Calculated properties

* chalcopyrite ZnSiAs2 [I-42d], Co substituting for Si, 1 in 10: TASK net spin moment of the cell 3.005 μB, largest spin moment on one atom 2.251 μB
* InGa3AlN5 [Imm2], neutral In vacancy, 50-atom cell: r²SCAN net spin moment of the cell 3 μB, largest spin moment on one atom 0.636 μB
* lithia [P42/mnm], substitutional phosphorus impurity at the oxygen site (P_O), substituted fraction x = 1/8: WC (remark: doubtful: the moment doesn't fit the electron count, so bands are partly filled on this k-mesh) net spin moment of the cell 0.686 μB, largest spin moment on one atom 0.364 μB
* Ga6N2P3As [P3m1], substitutional tellurium impurity at the arsenic site (Te_As), substituted fraction x = 1/4: DFT-LDA (remark: doubtful) net spin moment of the cell 0.002 μB, largest spin moment on one atom 0.000 μB